First-principles data

- Rb2SnZn2Te4 (C2/m): PET-OMAD-S (machine-learned potential) polycrystalline shear modulus in the Voigt-Reuss-Hill approximation 12.24 GPa, VRH Young's modulus 30.92 GPa, Poisson's ratio ν_H in the Hill approximation 0.264, aggregate compressional wave velocity V_P 2.709 km s⁻¹, transverse wave speed c_T in a polycrystalline solid 1.536 km s⁻¹, Debye characteristic temperature from elastic data 158.3 K
- Ba2RuRhSi2 (P-4m2): r²SCAN (remark: doubtful: it relaxed to a cell whose proportions differ from the given one's by over 8%) compression modulus 28 GPa